Mg2HgO3 in P-3m1 by mBJ → theoretical E_g (direct) 2.283 eV
Li4Zn2SiGeO8 in Pm by DFT-PBEsol (remark: doubtful) → hole effective mass (harmonic mean over directions) 2.740 m_0